Computed values

tetragonal AgAl4 (space group I4/mmm, No. 139), Cd_Ag, 1 in 5 by WC (remark: doubtful: it includes the strain energy of another functional's geometry) -> substitution energy 0.57 eV
monoclinic Ca3Ge4Pt2Rh2 (space group C2/m, No. 12), Si_Ge (3-fold site), 1 in 12 by r2SCAN+SOC (remark: doubtful: it includes the strain energy of another functional's geometry) -> substitution energy -0.19 eV
tetragonal ordered Cd0.25Hg0.25Zn0.5S (space group P-42m, No. 111), Au_Zn, 1 in 8 by PET-OMat-S (machine-learned potential) -> substitution energy 2.28 eV
rock-salt CdSe, Sb_Cd, 1 in 16 by MACE-MPA-0+D3(BJ) (machine-learned potential) -> substitution energy 0.32 eV
CoPtZn2 (space group P4/mmm), Al substituting for Zn, 1 in 16 by r2SCAN+rVV10 -> substitution energy -0.80 eV
monoclinic Al5Cr (space group C2/c, No. 15), Mn_Cr, 1 in 6 by DFT-PBEsol -> substitution energy -0.04 eV
Cu3Au-type Ir3V, Pt_Ir, 1 in 24 by DFT-r2SCAN -> substitution energy 0.13 eV
KScIn2Br6 (space group R3), Cd substituting for In (site 2 of 2), 1 in 6 by AM05 -> substitution energy 1.15 eV
tetragonal ordered Mg0.5Hg0.25Zn0.25Te (space group P-4m2, No. 115), Cd_Zn, 1 in 4 by BLYP (remark: doubtful: it includes the strain energy of another functional's geometry) -> substitution energy -0.11 eV
rhombohedral MoO12Sc6 (space group R-3, No. 148), Mn_Sc, 1 in 18 by DFT-r2SCAN -> substitution energy 4.68 eV
spinel Ga2O4Zn, Co_Zn, 1 in 4 by r2SCAN+rVV10 -> substitution energy 1.21 eV
monoclinic Ba2Bi2Zn (space group C2/c, No. 15), Sn_Bi, 1 in 12 by DFT-r2SCAN (remark: doubtful) -> substitution energy 1.02 eV
orthorhombic GaGe4La2Zn3 (space group C222, No. 21), Ba_La, 1 in 6 by GAM (remark: doubtful: it includes the strain energy of another functional's geometry) -> substitution energy 0.55 eV
delafossite CuInO2 (space group R-3m), Pt substituting for In, 1 in 7 by DFT-r2SCAN -> substitution energy 4.35 eV
Sr3InO (space group Pm-3m), Cd substituting for In, 1 in 8 by DFT-HSE06 (remark: doubtful) -> substitution energy 0.80 eV
SrCa5O6 (space group C2/m), Bi substituting for Ca (site 1 of 3), 1 in 15 by DFT-HSE06 (remark: doubtful: it includes the strain energy of another functional's geometry) -> substitution energy 6.30 eV
trigonal N3Nb2Ta (space group P-3m1, No. 164), C_N (site 4 of 4), 1 in 24 by DFT-r2SCAN -> substitution energy 1.21 eV
ZrSiO4 (space group I41/amd), Na substituting for Si, 1 in 6 by TM (remark: doubtful: it includes the strain energy of another functional's geometry) -> substitution energy 11.47 eV
monoclinic B4Ir3Rh3Sc2 (space group P2/m, No. 10), Fe_Rh (site 1 of 3), 1 in 6 by BEEF-vdW (remark: doubtful: it includes the strain energy of another functional's geometry) -> substitution energy 0.50 eV
Pd4Ag5 (space group C2/m), Pt substituting for Pd (next to 8 Ag and 4 Pd), 1 in 16 by BLYP (remark: doubtful: it includes the strain energy of another functional's geometry) -> substitution energy 0.20 eV
tetragonal ordered ZnSn0.5Si0.5P2 (space group I-4, No. 82), Ge_Si, 1 in 5 by optB86b-vdW (remark: doubtful: it includes the strain energy of another functional's geometry) -> substitution energy 0.45 eV
orthorhombic B6Fe5Ni (space group Amm2, No. 38), P_B (site 1 of 4), 1 in 18 by N12 (remark: doubtful: it includes the strain energy of another functional's geometry) -> substitution energy 0.19 eV
tetragonal InIr2U2 (space group P4/mbm, No. 127), Sn_In, 1 in 6 by rVV10 (remark: doubtful) -> substitution energy -0.26 eV
rhombohedral Na3Pt10Si5 (space group R32, No. 155), Ag_Pt (site 1 of 3), 1 in 20 by rVV10 -> substitution energy 0.52 eV